Computed values

gas-phase dissociative ionization e⁻ + ZrCpH → ZrH⁺ + Cp + 2 e⁻ / PBE0-D3(BJ)//ωB97X-D3(BJ) (remark: not checked against measurements) / thermochemical threshold energy at 0 K: 11.28 eV
polar orthorhombic (Pca21) Hf0.5Zr0.5O2 with La on 6.25% of the cation sites and F on 3.12% of the anion sites, stress-free, one quasi-random Hf15Zr15La2O62F2 cell / r²SCAN+rVV10 / mean Bader charge of La: 2.17 e / mean Bader charge of Hf: 2.73 e / mean Bader charge of Zr: 2.69 e / mean Bader charge of O: -1.35 e / mean Bader charge of F: -0.81 e